Simulation summary

According to r²SCAN, the (010) monoclinic Ca1 Pd1 Si1 surface (space group #14) (top layer Ca1 Pd1 Si1, then Ca1 Pd1 Si1) has a shift of the outer Pd atoms toward the vacuum, relative to the slab midplane of -0.34 Å, a shift of the outer Si atoms toward the vacuum, relative to the slab midplane of -0.15 Å and a shift of the outer Ca atoms toward the vacuum, relative to the slab midplane of 0.00 Å. At the r²SCAN+rVV10 with HSE06 band edges level, selenium substituting for chlorine (Se_Cl) in orthorhombic Cl19 Li1 Nb6 (space group #51) (4j site at (0.15, 0.5, 0.93)) shows a number of unpaired electrons per defect of charge +1 of 0.00, a number of unpaired electrons per defect of charge 0 of 1 and a number of unpaired electrons per defect of charge -1 of 0.00. According to r²SCAN, the (100) tetragonal Pd1 Ti2 V1 surface (space group #123) (top layer VPd, then 2 Ti) has a WF of 3.80 eV. According to r²SCAN, the (10-10) hexagonal Al3 C6 Zr4 surface (space group #194) (top layer a half-occupied layer of Zr4C2, then Zr2Al3C5) has a direction-averaged surface stress (tensile positive) of -1.5 N/m. According to HSE, the (001) surface of Zr(AsO4)F (space group C2/m) (ending in O over As, from the bulk band edges) has an EA of 4.86 eV. At the r²SCAN+rVV10 level, a chemically disordered alloy of Pb0.489Ca0.511Se (space group #225) shows a formation enthalpy of -1.50 eV per atom. At the r²SCAN+rVV10 with HSE06 band edges level, fluorine substituting for selenium (F_Se) in monoclinic Ag2 Cd1 S3 Se1 Sn1 (space group #8) (under the most favorable growth conditions for the defect) shows an E_form (E_F at midgap) of 1.07 eV. According to r²SCAN, the (001) surface of AgPdF6 (space group P-1) (ending in half a plane of Ag over 3 F) has a shift of the outer Ag atoms toward the vacuum, relative to the slab midplane of -1.21 Å. According to r²SCAN with HSE06 band edges, lanthanum substituting for lead (La_Pb) in aragonite-type PbCO3 (under the most favorable growth conditions for the defect) has a defect formation energy at the valence band maximum (q = +1) of -2.89 eV and a defect formation energy at the valence band maximum (q = -1) of 4.72 eV. At the r²SCAN with HSE06 band edges level, Ba vacancy in BaAlNbO5 (space group C2/c) shows a full width at half maximum of the emission band at room temperature for electron capture at charge -1 of 0.70 eV. At the r²SCAN with HSE06 band edges level, fluorine substituting for oxygen (F_O) in alpha-MgSO4 (at (0, 0.25, 0.06), Wyckoff 8f) shows an E(0/−) - E_VBM of 3.85 eV and an E_CBM - E(0/−) of 3.94 eV. According to DD-RSH-CAM, aluminum substituting for tin (Al_Sn) in orthorhombic Hf1 O4 Sn1 (space group #65) (remark: further charges may be stable) has an E(+/0) - E_VBM of 1.29 eV, an E_CBM - E(+/0) of 4.11 eV, an E(0/−) - E_VBM of 1.83 eV and an E_CBM - E(0/−) of 3.58 eV. According to HSE, an oxygen monovacancy (V_O) in triclinic Nb3 O24 Sc11 (space group #1) (1a (0.31, 0.76, 0.12)) (remark: further charges may be stable) has an E(2+/+) - E_VBM of 3.62 eV, an E_CBM - E(2+/+) of 0.91 eV, an E(+/0) - E_VBM of 4.14 eV and an E_CBM - E(+/0) of 0.38 eV. According to r²SCAN+rVV10 with HSE06 band edges, a selenium-on-indium antisite (Se_In) in orthorhombic Ba1 In2 Se4 (space group #70) (Wyckoff position 32h (0.09, 0.3, 0.25)) (remark: further charges may be stable) has a ZPL (e⁻ capture at q = 0) of 1.46 eV, a relaxation energy E_rel (electron capture, initial charge 0) of 0.88 eV, an average phonon energy for electron capture in charge state 0 of 16 meV, a lower limit on the Huang–Rhys factor for electron capture by a center of charge 0 of 56.2, a classical barrier height E_b for radiationless electron capture at defect charge 0 of 0.10 eV and an emission peak energy for radiative electron capture in charge state 0 of 0.58 eV. According to r²SCAN+rVV10 with HSE06 band edges, oxygen substituting for arsenic (O_As) in tetragonal Ag1 Al3 As2 Te2 (space group #115) (under the most favorable growth conditions for the defect) has an E_form (E_F at midgap) of 2.83 eV. According to r²SCAN, a neutral platinum monovacancy (V_Pt) in cubic ZrPt3 (Pt-rich limit) has a formation energy of 2.18 eV.